Calculated properties

compound	space group	system	functional	remark	isotropic ⁷³Ge hyperfine coupling a [MHz]	axial ⁷³Ge hyperfine coupling b (A∥ = a + 2b) [MHz]
diamond-cubic Ge	Fd-3m	Bi on Ge's site next to S on Ge's site, at the measured lattice, charge 0, spin 1/2, about Cs symmetry, nucleus: Ge with 3 Ge at 2.43 to 2.45 Å and 1 Bi at 2.72 Å, 6.18 Å from the atom with the most spin	DD-PBE0 on HSE06 geometries	this charge is never the stable one; sensitive to the k-mesh; rough, as it's sensitive to the k-mesh; the isotropic part lacks core polarization	-29.1	-0.77